Calculated properties

Within ωB97M-V//ωB97X-D3(BJ) (ωB97X-V for some structures), the gas-phase oxidative addition Ru(cymene) + Si2H6 → Ru(cymene)(SiH3)2 (cymene: p-cymene) (remark: this method missed its lab check on transition metals' reaction enthalpies; a species has a lower, rearranged form; a species is a high-lying triplet, not what would really form) is found to have a ΔH_rxn at 298 K of -175.5 kJ mol⁻¹, a ΔG_rxn (100 °C, 1 bar) of -113.2 kJ mol⁻¹, a ΔG_rxn (200 °C, 1 bar) of -95.5 kJ mol⁻¹, a ΔG_rxn (300 °C, 1 bar) of -77.8 kJ mol⁻¹ and a ΔG_rxn (400 °C, 1 bar) of -60.0 kJ mol⁻¹. the gas-phase ligand-exchange reaction MoF₅ + BCl₃ → MoClF₄ + BCl₂F was studied in ωB97M-V//ωB97X-D3(BJ) (remark: not checked against measurements), where its ΔH_rxn at 298 K equals -61.6 kJ mol⁻¹, its ΔG_rxn (100 °C, 1 bar) equals -62.7 kJ mol⁻¹, its ΔG_rxn (200 °C, 1 bar) equals -63.2 kJ mol⁻¹, its ΔG_rxn (300 °C, 1 bar) equals -63.8 kJ mol⁻¹ and its ΔG_rxn (400 °C, 1 bar) equals -64.4 kJ mol⁻¹. the gas-phase formation of WO(NH₂)₂Cl₂ and HCl from WO(NH₂)Cl₃ and NH₃ by protonolysis was studied in PBE0-D3(BJ)//ωB97X-D3(BJ) (remark: the same calculation in ωB97M-V missed its lab check on transition metals' reaction enthalpies), where its ΔH_rxn at 298 K equals 13.3 kJ mol⁻¹. the gas-phase abstraction Ru(dmbd)(CO)3 + Br → Ru(CH3C(CH2)C(CH2)CH2)(CO)3 + HBr (dmbd: 2,3-dimethylbutadiene) was studied in PBE0-D3(BJ)//ωB97X-D3(BJ) (remark: the same calculation in ωB97M-V missed its lab check on transition metals' reaction enthalpies), where its ΔH_rxn at 298 K equals 18.1 kJ mol⁻¹.